First-principles data

Compound  Symmetry  System  Functional  Result
trigonal Hf₄ZrTiN₆  No. 143  -  DFT (r2SCAN)  near-Fermi-level density of states (DOS, window half-width ≈ 0.4 eV) 0.268 states/eV per atom
Sc2Co6B  Fm-3m  neutral B vacancy, 36-atom cell  DFT-PBEsol  near-Fermi-level density of states (DOS, window half-width ≈ 0.4 eV) 1.194 states/eV per atom; DOS spin polarization near E_F -51.95 %; total spin moment m_s of the cell 20.05 μB; maximum local spin moment 1.288 μB